Simulation summary

[BEEF-vdW on rev-vdW-DF2 geometries] unmodified copper (110), ordered monolayer of the carboxylic acid C19H38O2 (R-COOH → RCOO* + ½ H2, R = octadecyl), Γ = 3.72 molecules nm⁻², 1/cell (remark: not checked against measurements): surface work function prior to functionalisation = 4.66 eV